DFT results

At the DD-PBE0 on HSE06 geometries level, the (Nb_Hf + V_O) complex in monoclinic HfO₂ (charge -2, spin 1/2, on the O site with 4 Hf at a mean 2.20 Å, about C1 symmetry, nucleus: Hf with 6 O at 2.10 to 2.22 Å, 3.09 Å from the atom with the most spin) (remark: hardly checked against measurements for such a metal; the isotropic part lacks core polarization) shows an isotropic ¹⁷⁷Hf hyperfine coupling a of 20.0 MHz and an axial ¹⁷⁷Hf hyperfine coupling b (A∥ = a + 2b) of -2.40 MHz.
According to r²SCAN+rVV10, the reaction O-H* + SnMe(NMe2)3 → O-SnMe(NMe2)2* + HNMe2 (first ligand exchange) on low-cristobalite SiO₂(101) carrying 4.9 single (Q³) SiOH groups per 100 Å² (lateral cell size 1.63 nm²) (remark: charges from the smooth valence density) has a Bader charge of the reacting O atom at the transition state of -1.51 e, a Bader charge of the reacting H atom at the transition state of 0.63 e, a Bader charge of the reacting Sn atom at the transition state of 1.96 e and a Bader charge of the reacting N atom at the transition state of -1.23 e.